Relaxed structures from a DFT study of interstitial Si near the interface of Si4O5N2 on Si(001)

They can include metastable forms and reference structures, such as a clean host or a free molecule. Learned potentials proposed many of the starting structures, and made any amorphous part.

A periodic cell (H6N22O54Si155, charge +2), relaxed in r2SCAN:
237
Lattice="11.5491 0 0 0 11.5491 0 -0.5436 -0.5228 28.8671" pbc="T T T"
O 10.915 7.294 0.174
O 3.308 11.328 0.324
O 0.399 11.351 0.299
Si 10.305 11.418 0.491
Si 2.199 3.555 0.65
Si 9.298 3.846 0.567
O 5.151 6.023 0.589
Si 4.573 7.534 0.649
Si 4.95 11.252 0.618
Si 5.202 3.28 0.822
Si 9.467 7.447 1.004
Si 2.272 7.588 1.001
Si 1.849 11.351 1.113
Si 9.561 1.789 1.801
O 5.542 8.066 1.851
Si 9.551 9.581 1.95
Si 5.472 5.235 2.029
Si 1.791 5.527 2.009
Si 5.488 1.454 2.132
Si 1.838 1.826 2.227
Si 9.376 5.516 2.228
Si 5.532 9.662 2.278
Si 1.818 9.42 2.367
Si 7.586 1.721 3.25
Si 11.351 1.86 3.398
Si 7.386 5.608 3.407
Si 11.403 5.56 3.415
Si 7.616 9.653 3.374
Si 3.645 5.562 3.492
Si 11.337 9.456 3.499
Si 3.697 1.725 3.62
Si 3.686 9.569 3.729
Si 7.493 3.651 4.715
Si 7.495 7.614 4.689
Si 7.581 -0.066 4.801
Si 11.376 3.705 4.844
Si 11.352 7.5 4.796
Si 11.36 11.449 4.765
Si 3.696 3.689 4.9
Si 3.695 7.514 4.858
Si 3.638 11.45 5.04
Si 9.409 3.705 6.14
Si 9.403 7.534 6.117
Si 1.661 -0.111 6.236
Si 9.475 -0.107 6.173
Si 1.742 3.685 6.218
Si 5.642 3.674 6.195
Si 1.731 7.536 6.167
Si 5.637 7.559 6.167
Si 5.658 11.428 6.201
Si 9.441 1.797 7.541
Si 5.651 5.628 7.53
Si 9.411 5.632 7.519
Si 1.704 9.477 7.513
Si 5.619 9.486 7.53
Si 9.437 9.479 7.489
Si 1.718 1.784 7.592
Si 5.628 1.77 7.57
Si 1.741 5.631 7.557
Si 3.646 9.508 8.841
Si 3.679 1.758 8.888
Si 7.533 1.763 8.926
Si 11.35 1.787 8.923
Si 3.697 5.631 8.886
Si 7.531 5.631 8.932
Si 11.349 5.631 8.9
Si 7.535 9.496 8.893
Si 11.352 9.492 8.878
Si 3.697 3.678 10.231
Si 3.69 7.603 10.211
Si 11.344 7.59 10.242
Si 3.668 -0.158 10.254
Si 7.515 -0.155 10.303
Si 11.336 -0.149 10.275
Si 7.52 3.685 10.259
Si 11.343 3.697 10.267
Si 7.531 7.586 10.256
Si 1.742 -0.086 11.606
Si 1.76 3.587 11.564
Si 9.426 3.641 11.615
Si 5.598 3.674 11.613
Si 1.756 7.571 11.574
Si 9.451 7.612 11.62
Si 5.591 7.669 11.592
Si 5.558 -0.146 11.65
Si 9.44 -0.142 11.673
Si 9.47 5.62 12.829
Si 5.572 5.694 12.808
Si 1.759 5.526 12.894
Si 5.56 1.762 13.017
Si 1.786 9.55 13.021
Si 1.732 1.762 13.076
Si 9.427 1.764 13.057
Si 5.633 9.531 13.09
Si 9.418 9.502 13.057
Si 7.517 5.769 14.056
Si -0.234 5.413 14.254
Si 3.751 5.617 14.289
Si 1.853 7.503 14.342
Si -0.204 1.716 14.441
Si 7.47 1.72 14.391
Si 3.67 1.81 14.432
Si -0.201 9.467 14.416
Si 3.743 9.505 14.522
Si 7.549 9.649 14.532
Si 7.316 3.853 15.296
Si -0.234 7.363 15.581
Si 7.489 7.562 15.575
Si -0.196 -0.206 15.842
Si 3.598 3.792 15.772
Si 3.72 -0.08 15.854
Si -0.29 3.603 15.861
Si 3.766 7.457 15.922
Si 7.613 -0.006 16.082
Si 9.036 3.85 16.778
Si 5.617 4.42 16.823
Si 9.37 7.067 16.841
Si 5.83 6.764 17.005
Si 1.632 6.857 17.002
Si 1.734 0.169 17.068
H 1.722 1.669 17.051
Si 1.681 4.332 17.099
Si 5.579 -0.052 17.346
Si 9.665 -0.04 17.514
N 9.253 5.415 17.45
O 8.284 2.738 17.787
O 1.356 7.877 18.243
O 5.35 10.09 18.216
O 6.029 3.932 18.361
N 9.748 7.624 18.438
O 10.239 1.118 18.549
N 5.643 1.329 18.453
O 6.333 6.942 18.539
O 9.462 10.218 18.471
Si 6.892 2.578 18.639
O 1.982 3.687 18.569
Si 9.702 5.992 18.99
Si 1.841 -0.061 19.41
O 11.149 5.445 19.462
Si 9.375 8.934 19.459
N 3.558 -0.116 19.628
O 3.411 8.654 19.564
Si 4.424 9.927 19.575
Si 1.804 8.379 19.727
Si 4.536 1.307 19.829
N 1.039 1.477 19.976
Si 7.151 7.044 19.951
N 7.793 8.655 20.048
Si 10.858 1.319 20.065
O 7.402 2.308 20.134
Si 1.923 3.023 20.066
N 1.184 9.986 20.09
N 8.492 5.905 20.16
N 3.485 2.514 20.592
O 1.359 7.09 20.683
O 7.553 -0.309 20.815
Si 0.444 5.691 20.845
O 10.376 9.014 20.778
O 5.408 9.693 20.829
O 10.586 -0.02 20.916
O 10.137 2.503 20.905
O 1.324 4.285 20.985
H 6.125 6.813 20.964
Si 7.011 9.741 21.106
Si -0.112 10.192 21.219
Si 7.05 1.174 21.269
N 5.368 1.147 21.37
Si 9.017 5.637 21.778
N 10.753 5.862 22.046
H 2.902 0.519 22.105
Si 3.882 1.607 22.111
Si 9.256 2.668 22.29
O 8.616 4.147 22.252
O 8.006 1.639 22.48
O 8.095 6.711 22.558
O 7.316 9.278 22.633
O 0.532 10.386 22.695
Si 7.228 7.819 23.348
O 5.643 7.431 23.375
O 10.201 2.445 23.565
O 3.95 2.054 23.67
Si 10.969 6.163 23.742
H 1.191 4.655 23.793
O 10.814 7.748 24.079
Si 1.013 10.899 24.193
N 0.868 5.457 24.32
O 3.229 8.099 24.341
O 2.525 -0.067 24.378
H 7.08 4.367 24.352
O 9.639 5.538 24.453
O 0.07 0.569 24.656
Si 4.706 7.514 24.696
Si 3.585 1.039 24.939
N 7.842 7.748 24.939
Si 10.494 1.677 24.958
N 0.881 9.49 25.142
N 7.108 4.953 25.174
Si 8.384 6.081 25.333
O 4.924 0.276 25.429
O 4.598 6.029 25.378
Si 10.908 8.761 25.355
O 9.793 9.923 25.424
O 9.207 0.931 25.597
Si 2.202 8.508 25.551
N 5.382 8.621 25.828
O 10.992 2.808 25.984
Si 1.355 5.553 25.978
N 7.277 10.555 26.026
Si 7.062 8.834 26.05
O 3.027 1.948 26.152
Si 5.73 5.146 26.17
O 1.81 7.082 26.219
Si 8.903 11.023 26.237
O 2.48 4.471 26.404
Si 5.942 -0.076 26.66
O 10.876 7.921 26.73
O 2.963 9.385 26.663
N 5.098 3.672 26.796
Si 3.405 3.289 27.021
N 0.012 5.264 27.024
N 8.873 6.151 26.956
Si 4.458 9.107 27.176
O 6.504 1.301 27.307
Si -0.391 3.626 27.359
O 6.291 6.038 27.419
Si 10.461 6.516 27.436
O 7.457 8.383 27.567
O 9.232 11.019 27.829
Si 6.086 2.756 27.924
N 5.106 10.544 27.885
Si 7.624 6.794 27.953
O 0.727 2.827 28.198
O 4.384 7.897 28.23
O 9.901 3.607 28.341
O 7.435 3.457 28.477
H 1.207 7.319 28.517
N 3.195 2.987 28.737

A periodic cell (H6N22O54Si155, charge +3, net moment 1 μB), relaxed in r2SCAN:
237
Lattice="11.5491 0 0 0 11.5491 0 -0.5436 -0.5228 28.8671" pbc="T T T"
O 10.91 7.297 0.165
O 0.394 11.349 0.32
O 3.308 11.334 0.355
Si 10.295 11.422 0.483
Si 2.195 3.552 0.635
Si 9.291 3.85 0.57
O 5.164 6.024 0.603
Si 4.952 11.266 0.619
Si 4.58 7.534 0.652
Si 5.205 3.282 0.807
Si 9.462 7.444 0.991
Si 2.274 7.587 0.996
Si 1.842 11.355 1.123
Si 9.553 1.791 1.807
O 5.551 8.081 1.847
Si 9.538 9.578 1.948
Si 5.476 5.235 2.041
Si 1.782 5.527 2.012
Si 5.494 1.469 2.149
Si 1.829 1.838 2.244
Si 9.367 5.52 2.23
Si 5.533 9.664 2.307
Si 1.811 9.408 2.382
Si 7.591 1.722 3.264
Si 11.341 1.861 3.404
Si 7.388 5.606 3.417
Si 11.396 5.557 3.41
Si 7.619 9.659 3.392
Si 3.635 5.55 3.487
Si 11.322 9.466 3.498
Si 3.696 1.723 3.626
Si 3.673 9.57 3.742
Si 7.494 3.654 4.729
Si 7.495 7.614 4.695
Si 7.584 -0.063 4.82
Si 11.372 3.711 4.85
Si 11.354 7.497 4.791
Si 11.357 11.45 4.778
Si 3.689 3.69 4.91
Si 3.694 7.502 4.861
Si 3.643 11.446 5.06
Si 9.412 3.708 6.149
Si 9.405 7.533 6.115
Si 1.656 -0.108 6.247
Si 9.473 -0.101 6.191
Si 1.737 3.687 6.223
Si 5.639 3.68 6.196
Si 1.727 7.536 6.166
Si 5.636 7.556 6.165
Si 5.665 11.432 6.224
Si 5.641 5.631 7.534
Si 9.417 5.635 7.523
Si 1.706 9.473 7.517
Si 5.617 9.473 7.536
Si 9.446 9.472 7.488
Si 1.717 1.791 7.6
Si 5.621 1.788 7.578
Si 9.452 1.808 7.555
Si 1.74 5.633 7.561
Si 3.646 9.495 8.845
Si 3.676 1.768 8.898
Si 7.535 1.796 8.921
Si 11.356 1.795 8.942
Si 3.694 5.641 8.896
Si 7.53 5.637 8.929
Si 11.349 5.642 8.909
Si 7.543 9.467 8.886
Si 11.35 9.483 8.884
Si 3.657 -0.161 10.239
Si 7.503 -0.151 10.233
Si 3.688 3.689 10.24
Si 3.664 7.601 10.232
Si -0.187 -0.154 10.274
Si -0.177 3.712 10.28
Si 7.525 3.713 10.282
Si -0.178 7.588 10.261
Si 7.532 7.565 10.282
Si 1.759 -0.163 11.63
Si 5.574 -0.165 11.591
Si 9.408 -0.137 11.591
Si 1.772 3.67 11.609
Si 5.591 3.696 11.623
Si 9.454 3.675 11.633
Si 1.749 7.579 11.629
Si 9.472 7.603 11.642
Si 5.575 7.658 11.603
Si 1.799 5.602 12.932
Si 9.474 5.625 12.918
Si 5.519 5.7 12.859
Si 5.587 1.732 12.954
Si 9.382 1.745 12.998
Si 1.76 1.754 13.008
Si 1.806 9.488 13.038
Si 9.367 9.547 13.002
Si 5.624 9.548 13.062
Si 7.485 5.79 14.075
Si -0.219 9.557 14.245
Si -0.218 1.622 14.306
Si -0.107 5.47 14.297
Si 3.668 5.677 14.345
Si 7.457 1.714 14.38
Si 3.707 1.75 14.358
Si 3.731 9.511 14.469
Si 7.526 9.653 14.513
Si 7.266 3.854 15.273
Si -0.276 7.567 15.458
Si 7.461 7.576 15.597
Si 3.704 3.709 15.672
Si -0.209 -0.228 15.82
Si 3.74 -0.096 15.827
Si 11.14 3.389 15.836
Si 3.779 7.556 15.832
Si 7.6 -0.004 16.078
Si 0.669 5.474 16.673
Si 8.954 3.851 16.777
Si 5.607 4.448 16.847
Si 9.391 7.107 16.802
Si 1.641 7.561 16.773
H 1.689 1.639 16.988
Si 1.77 3.424 16.97
Si 5.751 6.806 17
Si 1.743 0.059 17.064
Si 5.566 -0.035 17.352
N 9.227 5.428 17.398
Si 9.656 -0.038 17.502
O 8.257 2.745 17.808
O 1.293 8.301 18.169
O 5.337 10.104 18.217
O 6.018 3.952 18.379
N 9.747 7.619 18.424
O 10.247 1.12 18.537
N 5.626 1.341 18.473
O 6.267 6.978 18.536
O 9.475 10.216 18.456
O 2.1 3.479 18.556
Si 6.866 2.59 18.664
Si 9.652 5.987 18.957
O 11.083 5.392 19.434
Si 9.376 8.932 19.446
Si 1.837 -0.044 19.458
N 3.553 -0.107 19.636
O 3.395 8.669 19.585
Si 4.421 9.933 19.58
Si 1.777 8.467 19.715
Si 4.539 1.303 19.864
Si 7.116 7.061 19.931
N 1.022 1.463 20.01
N 7.79 8.66 20.03
Si 10.836 1.319 20.068
Si 1.939 2.979 20.107
N 8.452 5.905 20.134
O 7.386 2.322 20.154
N 1.187 10.046 20.18
O 1.309 7.097 20.525
N 3.485 2.488 20.664
O 7.564 -0.304 20.807
Si 0.419 5.693 20.778
O 10.374 9.025 20.769
O 5.412 9.7 20.826
O 10.534 -0.006 20.926
O 10.132 2.519 20.895
O 1.329 4.303 20.908
H 6.108 6.84 20.965
Si 7.017 9.747 21.095
Si 7.059 1.171 21.281
Si -0.151 10.22 21.254
N 5.38 1.125 21.396
Si 9.007 5.644 21.749
N 10.754 5.874 22.011
H 2.943 0.46 22.146
Si 3.899 1.57 22.153
O 8.622 4.157 22.245
Si 9.26 2.677 22.288
O 8.018 1.641 22.487
O 8.096 6.716 22.543
O 7.324 9.282 22.622
O 0.455 10.418 22.743
Si 7.23 7.824 23.335
O 5.642 7.442 23.371
O 10.215 2.444 23.557
O 3.952 2.037 23.704
Si 10.97 6.17 23.714
H 1.214 4.679 23.772
O 10.816 7.755 24.058
Si 0.99 10.91 24.227
H 7.069 4.38 24.326
N 0.865 5.464 24.308
O 3.225 8.107 24.346
O 2.509 -0.074 24.401
O 9.644 5.545 24.435
O 0.073 0.588 24.718
Si 4.703 7.519 24.69
N 7.842 7.746 24.93
Si 3.575 1.022 24.963
Si 10.476 1.688 24.963
N 7.108 4.95 25.16
N 0.874 9.489 25.157
Si 8.387 6.078 25.316
Si 10.901 8.757 25.341
O 4.911 0.252 25.448
O 4.596 6.03 25.366
O 9.788 9.924 25.414
O 9.183 0.933 25.581
Si 2.198 8.51 25.558
N 5.381 8.618 25.831
O 10.939 2.826 25.995
Si 1.352 5.555 25.967
Si 7.064 8.827 26.045
N 7.275 10.548 26.032
O 3.023 1.933 26.178
Si 5.729 5.147 26.154
O 1.811 7.082 26.222
Si 8.9 11.023 26.224
O 2.476 4.468 26.393
Si 5.944 -0.086 26.665
O 10.863 7.916 26.716
O 2.961 9.384 26.676
N 5.096 3.671 26.787
N 8.87 6.137 26.944
Si 3.404 3.291 27.011
N 0.015 5.267 27.023
Si 4.458 9.101 27.177
O 6.501 1.295 27.31
Si -0.398 3.635 27.363
O 6.286 6.029 27.412
Si 10.456 6.513 27.425
O 7.46 8.374 27.562
O 9.243 11.028 27.819
Si 6.09 2.757 27.907
Si 7.622 6.784 27.939
N 5.107 10.537 27.898
O 0.73 2.823 28.183
O 4.385 7.895 28.235
O 9.922 3.631 28.385
O 7.443 3.452 28.46
H 1.204 7.329 28.517
N 3.196 2.996 28.739

A periodic cell (H6N22O54Si155, charge +3, net moment 1 μB), relaxed in r2SCAN:
237
Lattice="11.5491 0 0 0 11.5491 0 -0.5436 -0.5228 28.8671" pbc="T T T"
O 10.914 7.295 0.165
O 0.398 11.35 0.321
O 3.31 11.333 0.36
Si 9.29 3.844 0.548
Si 10.3 11.422 0.49
O 5.162 6.024 0.601
Si 4.955 11.274 0.618
Si 2.185 3.556 0.651
Si 4.585 7.537 0.651
Si 5.183 3.276 0.807
Si 9.468 7.447 0.998
Si 2.282 7.581 1.002
Si 1.844 11.354 1.128
Si 9.562 1.794 1.807
O 5.571 8.084 1.833
Si 5.48 5.23 2.036
Si 1.796 5.526 2.031
Si 9.55 9.578 1.955
Si 5.499 1.47 2.154
Si 9.39 5.511 2.218
Si 1.836 1.835 2.254
Si 5.548 9.665 2.302
Si 1.819 9.404 2.382
Si 7.6 1.718 3.267
Si 11.349 1.858 3.409
Si 7.404 5.591 3.408
Si 11.407 5.552 3.419
Si 7.63 9.653 3.397
Si 3.654 5.545 3.499
Si 11.334 9.461 3.503
Si 3.704 1.718 3.633
Si 3.686 9.563 3.736
Si 7.509 3.647 4.734
Si 7.513 7.601 4.693
Si 7.598 -0.068 4.824
Si 11.37 7.494 4.799
Si 11.372 11.444 4.781
Si 3.708 3.682 4.921
Si 11.387 3.704 4.858
Si 3.713 7.5 4.867
Si 3.658 11.436 5.059
Si 9.421 7.527 6.121
Si 9.492 -0.109 6.193
Si 1.754 3.678 6.231
Si 5.659 3.665 6.21
Si 9.428 3.697 6.158
Si 1.745 7.53 6.172
Si 5.657 7.548 6.171
Si 1.674 11.432 6.249
Si 5.676 11.422 6.226
Si 5.66 5.621 7.541
Si 9.438 5.627 7.527
Si 1.73 9.467 7.524
Si 5.639 9.468 7.543
Si 9.47 9.468 7.495
Si 1.738 1.778 7.607
Si 5.64 1.766 7.593
Si 9.475 1.792 7.564
Si 1.76 5.625 7.567
Si 3.692 1.754 8.914
Si 7.56 1.76 8.931
Si 3.713 5.63 8.904
Si 7.553 5.627 8.931
Si 11.371 5.63 8.914
Si 3.669 9.485 8.856
Si 7.567 9.471 8.891
Si 11.377 9.475 8.893
Si -0.168 1.778 8.953
Si 3.688 7.588 10.244
Si -0.152 -0.168 10.295
Si 3.683 -0.175 10.259
Si 7.547 -0.172 10.281
Si -0.152 3.698 10.285
Si 3.699 3.68 10.253
Si 7.545 3.685 10.262
Si -0.144 7.579 10.266
Si 7.562 7.568 10.27
Si 5.597 -0.17 11.62
Si 9.468 -0.172 11.649
Si 9.463 3.647 11.609
Si 1.786 3.661 11.635
Si 5.621 3.682 11.608
Si 1.776 7.556 11.649
Si 9.495 7.595 11.626
Si 5.614 7.66 11.593
Si 1.788 -0.182 11.663
Si 5.57 5.692 12.822
Si 9.507 5.606 12.86
Si 1.788 1.743 13.034
Si 5.592 1.742 12.971
Si 9.423 1.746 13.018
Si 1.822 5.59 12.972
Si 1.843 9.457 13.066
Si 5.637 9.532 13.078
Si 9.444 9.489 13.058
Si 7.54 5.781 14.037
Si -0.185 1.575 14.342
Si -0.155 5.437 14.256
Si 3.762 5.665 14.315
Si -0.14 9.468 14.347
Si 7.48 1.708 14.375
Si 3.725 1.762 14.399
Si 3.75 9.482 14.504
Si 7.556 9.66 14.504
Si 7.336 3.857 15.258
Si -0.119 7.414 15.545
Si 7.461 7.573 15.553
Si 3.793 3.746 15.688
Si -0.187 -0.267 15.844
Si 3.754 -0.108 15.827
Si -0.163 3.45 15.778
Si 3.821 7.504 15.838
Si 7.609 -0.003 16.074
Si 9.025 3.777 16.747
Si 5.698 4.467 16.826
Si 9.38 7.265 16.786
Si 11.202 5.439 16.928
Si 1.788 6.912 16.87
Si 1.759 0.175 17.02
H 1.712 1.676 16.992
Si 1.918 4.271 16.983
Si 5.787 6.806 16.979
Si 5.574 -0.037 17.35
N 9.375 5.431 17.392
Si 9.653 -0.032 17.495
O 8.291 2.754 17.819
O 1.411 7.818 18.188
O 5.359 10.118 18.246
O 6.07 3.971 18.371
N 9.654 7.667 18.444
O 10.231 1.127 18.528
N 5.632 1.356 18.453
O 2.031 3.705 18.511
O 6.263 7.014 18.528
O 9.406 10.246 18.475
Si 6.88 2.591 18.659
Si 9.58 6.066 19.021
Si 1.827 -0.046 19.36
O 11.022 5.474 19.474
Si 9.309 8.988 19.485
N 3.538 -0.094 19.623
O 3.4 8.67 19.566
Si 4.406 9.949 19.584
Si 1.793 8.377 19.669
Si 4.517 1.328 19.825
N 1.027 1.504 19.924
Si 10.851 1.335 20.045
Si 1.918 3.044 20.014
Si 7.046 7.097 19.953
N 1.15 9.987 20.016
N 7.739 8.683 20.078
O 7.39 2.322 20.151
N 8.375 5.921 20.152
N 3.467 2.542 20.58
O 1.3 7.108 20.638
O 7.527 -0.291 20.841
Si 0.398 5.715 20.825
O 10.34 9.039 20.774
O 10.597 -0.003 20.902
O 10.119 2.509 20.895
O 1.275 4.309 20.902
O 5.365 9.724 20.862
H 6.026 6.865 20.97
Si 6.964 9.771 21.141
Si -0.11 10.198 21.185
Si 7.023 1.193 21.287
N 5.34 1.17 21.372
Si 8.963 5.65 21.771
N 10.706 5.88 22.028
H 2.856 0.559 22.094
Si 3.85 1.635 22.104
O 8.584 4.155 22.228
Si 9.237 2.679 22.281
O 7.986 1.656 22.494
O 8.057 6.732 22.547
O 7.281 9.303 22.663
O 0.558 10.368 22.653
O 5.619 7.436 23.381
Si 7.2 7.835 23.357
O 10.181 2.476 23.56
O 3.927 2.066 23.669
Si 10.936 6.172 23.728
H 1.119 4.627 23.797
O 10.788 7.755 24.07
Si 1.008 10.893 24.158
N 0.837 5.46 24.3
O 3.212 8.114 24.342
O 2.515 -0.068 24.37
H 7.055 4.368 24.358
O 9.606 5.545 24.438
O 0.047 0.561 24.589
Si 4.685 7.527 24.702
Si 3.57 1.041 24.93
Si 10.493 1.679 24.934
N 7.82 7.753 24.945
N 0.864 9.495 25.126
N 7.084 4.961 25.175
Si 8.361 6.087 25.332
Si 10.892 8.766 25.345
O 4.912 0.282 25.424
O 4.574 6.045 25.391
O 9.776 9.927 25.422
Si 2.18 8.514 25.548
O 9.211 0.94 25.596
N 5.366 8.637 25.831
O 11.034 2.789 25.964
Si 1.331 5.553 25.959
N 7.269 10.564 26.034
Si 7.048 8.844 26.056
O 3.014 1.942 26.153
Si 5.709 5.159 26.172
O 1.787 7.082 26.203
Si 8.898 11.033 26.234
O 2.454 4.468 26.392
Si 5.932 -0.066 26.652
O 10.864 7.922 26.72
O 2.936 9.384 26.674
N 5.077 3.682 26.795
Si 3.386 3.291 27.006
N -0.008 5.259 27.011
N 8.858 6.156 26.952
Si 4.437 9.117 27.175
O 6.496 1.312 27.3
Si -0.405 3.618 27.338
O 6.277 6.045 27.424
Si 10.449 6.517 27.424
O 7.442 8.39 27.574
O 9.238 11.027 27.828
Si 6.068 2.762 27.915
N 5.089 10.558 27.884
Si 7.612 6.8 27.952
O 0.693 2.833 28.221
O 4.372 7.911 28.235
O 9.854 3.574 28.277
O 7.398 3.469 28.505
H 1.212 7.304 28.518
N 3.175 2.989 28.734

A periodic cell (H6N22O54Si155, charge +4), relaxed in r2SCAN:
237
Lattice="11.5491 0 0 0 11.5491 0 -0.5436 -0.5228 28.8671" pbc="T T T"
O 10.914 7.296 0.163
O 0.396 11.353 0.342
O 3.313 11.342 0.382
Si 9.289 3.852 0.546
Si 10.296 11.428 0.484
Si 2.189 3.556 0.639
O 5.168 6.026 0.611
Si 4.96 11.285 0.615
Si 4.59 7.54 0.651
Si 5.192 3.278 0.795
Si 9.465 7.446 0.984
Si 2.284 7.584 0.995
Si 1.844 11.359 1.136
Si 9.556 1.801 1.813
O 5.57 8.093 1.838
Si 5.483 5.234 2.042
Si 1.794 5.53 2.032
Si 9.54 9.577 1.955
Si 5.504 1.482 2.165
Si 9.385 5.519 2.223
Si 1.832 1.847 2.265
Si 5.547 9.667 2.318
Si 1.815 9.397 2.391
Si 7.603 1.724 3.272
Si 11.343 1.864 3.409
Si 7.405 5.595 3.412
Si 11.403 5.552 3.412
Si 7.63 9.66 3.403
Si 3.649 5.54 3.496
Si 11.325 9.472 3.499
Si 3.703 1.722 3.634
Si 3.677 9.566 3.744
Si 7.508 3.655 4.739
Si 7.511 7.608 4.696
Si 7.599 -0.062 4.829
Si 11.37 7.497 4.795
Si 11.368 11.449 4.786
Si 3.703 3.688 4.929
Si 11.382 3.713 4.863
Si 3.713 7.496 4.871
Si 3.659 11.438 5.069
Si 9.419 7.532 6.115
Si 1.667 -0.109 6.25
Si 9.487 -0.101 6.198
Si 1.748 3.683 6.232
Si 5.658 3.673 6.208
Si 9.425 3.705 6.159
Si 1.741 7.534 6.168
Si 5.657 7.554 6.17
Si 5.681 11.43 6.228
Si 5.656 5.628 7.54
Si 9.436 5.635 7.526
Si 1.727 9.471 7.52
Si 5.641 9.475 7.541
Si 9.469 9.47 7.49
Si 1.733 1.786 7.608
Si 5.641 1.778 7.59
Si 9.472 1.803 7.564
Si 1.756 5.631 7.566
Si 3.666 9.492 8.845
Si 3.693 1.761 8.902
Si 7.558 1.779 8.93
Si 3.711 5.639 8.899
Si 7.55 5.637 8.931
Si 11.364 5.64 8.913
Si 7.569 9.467 8.89
Si 11.368 9.479 8.889
Si 11.372 1.788 8.951
Si 3.677 -0.166 10.243
Si 3.703 3.683 10.238
Si 3.684 7.6 10.23
Si -0.162 -0.16 10.285
Si 7.547 -0.162 10.255
Si -0.161 3.708 10.283
Si 7.546 3.703 10.271
Si -0.157 7.585 10.265
Si 7.555 7.568 10.28
Si 1.779 -0.167 11.643
Si 5.6 -0.179 11.586
Si 9.454 -0.149 11.635
Si 1.79 3.667 11.609
Si 5.615 3.69 11.608
Si 9.465 3.671 11.63
Si 1.774 7.571 11.63
Si 9.489 7.599 11.643
Si 5.596 7.657 11.597
Si 5.544 5.693 12.836
Si 5.621 1.722 12.932
Si 1.812 5.598 12.931
Si 9.492 5.621 12.907
Si 1.785 1.758 13.015
Si 9.421 1.757 13.023
Si 1.834 9.475 13.041
Si 9.413 9.518 13.04
Si 5.647 9.542 13.063
Si 7.5 5.789 14.066
Si 3.748 1.745 14.335
Si -0.108 5.455 14.263
Si 3.703 5.66 14.32
Si -0.159 9.511 14.297
Si -0.176 1.643 14.351
Si 7.474 1.706 14.378
Si 3.747 9.502 14.471
Si 7.544 9.646 14.518
Si 7.253 3.848 15.248
Si -0.287 7.488 15.498
Si 3.782 3.697 15.649
Si 7.454 7.57 15.593
Si -0.204 -0.23 15.825
Si 3.759 -0.09 15.813
Si 11.113 3.474 15.841
Si 3.82 7.529 15.805
Si 7.604 -0.012 16.079
Si 8.899 3.844 16.78
Si 5.639 4.456 16.846
Si 0.353 5.473 16.773
Si 9.354 7.082 16.814
Si 1.716 7.353 16.762
H 1.686 1.727 16.921
Si 1.865 3.458 16.928
Si 1.753 0.113 17.029
Si 5.762 6.8 17.004
Si 5.566 -0.044 17.358
N 9.084 5.419 17.429
Si 9.652 -0.047 17.505
O 8.231 2.703 17.792
O 1.358 8.154 18.124
O 5.322 10.1 18.221
O 6.019 3.947 18.377
N 9.715 7.601 18.43
O 9.466 10.203 18.449
O 10.232 1.113 18.536
N 5.613 1.334 18.472
O 2.071 3.565 18.528
O 6.228 6.995 18.55
Si 6.852 2.578 18.666
Si 9.582 5.972 18.973
Si 1.827 -0.033 19.423
Si 9.355 8.923 19.446
O 11.008 5.366 19.461
N 3.537 -0.109 19.635
O 3.386 8.664 19.598
Si 4.407 9.93 19.588
Si 1.769 8.438 19.677
Si 4.522 1.303 19.858
Si 7.076 7.077 19.948
N 1.015 1.483 19.965
N 7.769 8.669 20.036
Si 10.827 1.325 20.062
Si 1.925 3.006 20.075
N 1.152 10.032 20.081
O 7.369 2.326 20.159
N 8.398 5.913 20.16
O 1.269 7.095 20.515
N 3.47 2.506 20.631
O 7.547 -0.293 20.813
Si 0.379 5.693 20.776
O 10.359 9.022 20.763
O 5.398 9.711 20.835
O 10.554 -0.003 20.927
O 10.114 2.514 20.895
O 1.304 4.311 20.894
H 6.067 6.877 20.984
Si 7.003 9.757 21.103
Si -0.144 10.206 21.216
Si 7.036 1.179 21.288
N 5.354 1.135 21.395
Si 8.978 5.649 21.763
N 10.727 5.878 22.019
H 2.892 0.506 22.131
Si 3.871 1.597 22.139
O 8.599 4.158 22.249
Si 9.24 2.68 22.287
O 7.997 1.646 22.494
O 8.079 6.719 22.57
O 7.315 9.294 22.631
O 0.514 10.379 22.689
Si 7.217 7.838 23.345
O 5.63 7.455 23.379
O 10.195 2.462 23.557
O 3.934 2.051 23.695
Si 10.954 6.176 23.715
H 1.214 4.701 23.76
O 10.795 7.76 24.06
Si 0.998 10.895 24.184
H 7.058 4.389 24.334
N 0.855 5.475 24.305
O 2.511 -0.077 24.391
O 3.216 8.119 24.352
O 9.637 5.548 24.451
O 0.055 0.567 24.638
Si 4.693 7.534 24.695
Si 3.567 1.028 24.95
Si 10.489 1.683 24.94
N 7.83 7.758 24.941
N 0.866 9.492 25.144
N 7.096 4.961 25.167
Si 8.375 6.09 25.318
Si 10.893 8.763 25.339
O 4.909 0.269 25.443
O 4.583 6.047 25.379
O 9.781 9.928 25.421
O 9.202 0.945 25.596
Si 2.185 8.516 25.561
N 5.372 8.637 25.835
O 11.008 2.799 25.974
Si 1.341 5.562 25.96
N 7.275 10.562 26.04
Si 7.056 8.841 26.052
O 3.016 1.934 26.174
Si 5.719 5.162 26.157
O 1.803 7.086 26.229
Si 8.902 11.034 26.226
O 2.462 4.471 26.396
Si 5.942 -0.069 26.656
O 10.861 7.921 26.718
O 2.943 9.39 26.686
N 5.084 3.684 26.788
N 8.859 6.149 26.948
Si 3.393 3.294 26.998
N 0.002 5.265 27.015
Si 4.445 9.117 27.175
O 6.503 1.309 27.307
Si -0.402 3.628 27.338
O 6.275 6.039 27.423
Si 10.449 6.517 27.418
O 7.446 8.388 27.574
O 9.246 11.033 27.826
Si 6.078 2.766 27.899
Si 7.612 6.796 27.939
N 5.097 10.557 27.896
O 0.701 2.832 28.212
O 4.382 7.916 28.243
O 9.879 3.595 28.312
O 7.408 3.47 28.494
H 1.205 7.319 28.518
N 3.183 2.995 28.737
